r2SCAN run on YCo3B2 (space group No. 191), +3% biaxial strain parallel to (0001) finished: density of states within about 0.2 eV of the Fermi level = 0.550 states/eV per atom